1. 1T-HfSe2 [No. 164], substitutional Bi impurity at the Se site, 1 in 18: r2SCAN+D3(BJ) a 3.747 Å, unit-cell edge length c 6.284 Å, average distance from the dopant site to its 3 nearest neighbors 2.991 Å, volume change per atom 0.929 %
2. Zr-Pd-Zn compound Zr2PdZn [No. 123], (110)-oriented surface, 9.5 Å film: GGA-PBE N(E) within ~0.2 eV of EF 1.230 states/eV per atom